DFT results

## BaO3Sn2 (C2/c, monoclinic)
DD-RSH-CAM results
computed smallest direct gap: 2.612 eV

## FeCo4Ni4 (I4/mmm)
EAM (force field) results
lowest optical phonon at the zone centre (negative if imaginary): 168.1 cm⁻¹

## Cd2In3MgSc6 (C2/m, monoclinic)
mBEEF results
formation energy: -0.4 eV/atom

## VCrCo6 (P-6m2)
PET-OMat-S (machine-learned potential) results
shear modulus (Hill average): 125.5 GPa
Young's modulus (Hill average): 307.4 GPa
elastic constant C11: 375.1 GPa
elastic constant C12: 110.8 GPa
elastic constant C13: 77.58 GPa
elastic constant C33: 394.7 GPa

## Ir8Ni (I4/mmm, tetragonal), (110) in-plane biaxial strain of +2%
SCAN results
volume: 14 Å³/atom

## GeHgS2 (P3m1, trigonal)
HSE06 results
computed band gap: 0.0 eV

## NbNi3Ti2 (Amm2, orthorhombic)
PET-OMat-S (machine-learned potential) results
lowest optical phonon at the zone centre (negative if imaginary): 59.74 cm⁻¹

## RbLiIrF6 (P312)
PBEsol+SOC results
net magnetic moment: 0.0 μB/atom

## Au2Ge (Fm-3m, cubic), with the lattice vectors of Au2Si
r2SCAN results
elastic constant C44: 21.26 GPa
Poisson's ratio (Hill average): 0.443
longitudinal speed of sound in a polycrystal: 3.629 km/s
transverse speed of sound in a polycrystal: 1.166 km/s
elastic Debye temperature: 151.2 K

## Ag3Cd6SrZn (Amm2, orthorhombic), pressurized to 6 GPa
PBEsol results
volume: 20 Å³/atom

## TlSe-type InGaSe2 (I4/mcm), started as P4/ncc
SCAN results
density of states within about 0.4 eV of the Fermi level: 0.138 states/eV per atom

## Na2NbO4Tl (I-42m, tetragonal), (110) in-plane biaxial strain of -1%
optB86b-vdW results
mean electron effective mass: 0.67 m_e

## Co4Mo3Ni5 (P4/mmm, tetragonal)
PBEsol results
density of states within about 0.4 eV of the Fermi level: 1.285 states/eV per atom

## ReS4Se2Ta2 (P3m1, trigonal)
rVV10 results
volume: 21 Å³/atom

## Ga2S2SeTeZn (P1, triclinic), +0.8% [001] uniaxial strain
r2SCAN results
median energy of the optical transitions: 5.530 eV
energy relative to the unstrained cell: 0.338 meV/atom
uniaxial stress, positive in tension: 0.629 GPa

## Hf2VRu (P4/mmm)
r2SCAN results
remark: not the ground state
net magnetic moment: 0.7 μB/atom

## CdHgSe2 (P4/mmm), on the lattice of CdHgS2
PBEsol results
elastic constant C13: 76.50 GPa
elastic constant C33: 227.7 GPa
elastic constant C44: 21.08 GPa
Poisson's ratio (Hill average): 0.369
longitudinal speed of sound in a polycrystal: 4.237 km/s
transverse speed of sound in a polycrystal: 1.929 km/s

## Hg3BeS2Se2 (Cmm2)
HSE06 results
computed smallest direct gap: 1.170 eV

## GeMnSc (P-62m, hexagonal)
PBEsol results
net magnetic moment: 0.7 μB/atom

## CaO6Pb2Zr (F-43m, cubic)
SevenNet-l3i5 (machine-learned potential) results
volume: 15 Å³/atom

## CdSiSbAs (I212121)
MACE-MPA-0 (machine-learned potential) results
volume: 28 Å³/atom

## FeP4Ru (P2/m, monoclinic)
r2SCAN results
remark: doubtful
hole mass (harmonic mean over directions): 0.640 m_e

## C4H5BrN2O (P-1, triclinic)
r2SCAN+D3(BJ) results
remark: doubtful: two programs disagree under rVV10
lattice constant c: 7.296 Å

## B1 CdO, +0.75% [001] uniaxial strain
r2SCAN results
lowest optical phonon at the zone centre (negative if imaginary): 248.8 cm⁻¹